compound; system; functional; remark; total electron-impact ionization cross section at 12 eV [Å²]; total electron-impact ionization cross section at 15 eV [Å²]
gaseous SiHMe2Cl; name: chlorodimethylsilane; binary-encounter-Bethe (BEB) theory on Hartree-Fock orbitals with an ωB97M-V threshold; not checked against measurements; 0.162; 1.21